First-principles data

Q: What does DFT (r2SCAN) give for Ta₄GaAlC₂ [P-6m2, No. 187]?
A: The total magnetic moment per atom is 0.00 μ_B/atom.

Task: estimate the revTPSS result for TbTiNi [P4/nmm] (remark: 4f moments left out).
Answer: total magnetic moment per atom 0.00 μ_B/atom

Q: What does DFT (r2SCAN) give for Ti₆GaC₄ [Cmcm, No. 63]?
A: The total magnetic moment per atom is 0.00 μ_B/atom.

Q: What does DFT (r2SCAN) give for Sc₂Fe₃Si [P6₃/mmc, No. 194]?
A: The total magnetic moment per atom is 0.00 μ_B/atom.

Q: What does DFT (r2SCAN) give for Mg2ZrIn3 [Cmmm]?
A: The total magnetic moment per atom is 0.00 μ_B/atom.

Q: What does DFT (r2SCAN) give for MgIn₂GeN₄ [I-42m, No. 121]?
A: The total magnetic moment per atom is 0.00 μ_B/atom.

Task: estimate the PBE0 result for Rb₂LaNb₂O₇Cl [P4/mmm, No. 123].
Answer: total magnetic moment per atom 0.00 μ_B/atom

Q: What does DFT (r2SCAN) give for PbSb₂O₆ [P-31m, No. 162]?
A: The total magnetic moment per atom is 0.00 μ_B/atom.

Q: What does DFT (r2SCAN) give for Ta₃SiN [Cmcm, No. 63]?
A: The total magnetic moment per atom is 0.00 μ_B/atom.

Q: What does r2SCAN+rVV10 give for LuNiBC [P4/nmm, No. 129]?
A: The total magnetic moment per atom is 0.00 μ_B/atom.

Q: What does DFT (r2SCAN) give for Sc₂Si [Pnma, No. 62]?
A: The total magnetic moment per atom is 0.00 μ_B/atom.

Q: What does DFT (r2SCAN) give for La₃Ni₃Ga [Cmcm, No. 63]?
A: The total magnetic moment per atom is 0.00 μ_B/atom.

Task: estimate the DFT (r2SCAN) result for TcCoAl [I4mm, No. 107].
Answer: total magnetic moment per atom 0.42 μ_B/atom

Task: estimate the DFT (r2SCAN) result for Nb₂V [I4/mmm, No. 139].
Answer: total magnetic moment per atom 0.00 μ_B/atom

Task: estimate the DFT (r2SCAN) result for Sr3Ga2O6 [I4/mmm].
Answer: total magnetic moment per atom 0.00 μ_B/atom